First-principles data

At the r²SCAN+rVV10 with independent particles and HSE06's gap, where absorption reaches 1 per μm level, triclinic Sb₁₆Se₂₁S₃ (space group No. 2) (gap: HSE06, wavelength: 589, thickness: 500) (remark: by direct transitions alone, 0.13 eV above the indirect gap) shows a photon energy at α = 1 × 10⁴ cm⁻¹ of 1.60 eV. According to DFT (r2SCAN), ThCr2Si2C (space group P4/mmm) has a calculated density of 7.70 g/cm³, an energy relative to competing phases of 26 meV atom⁻¹, a crystal binding energy relative to isolated atoms of 5.43 eV/atom and a total DOS at the Fermi energy of 0.58 per eV per atom.